Computed values

| Formula | Space group | Functional | Remark | Highest Γ-point phonon frequency [1/cm] |
|---|---|---|---|---|
| LuNbS4 | P2/c | PET-MAD-S 1.6 (machine-learned potential) | without LO-TO splitting | 445 |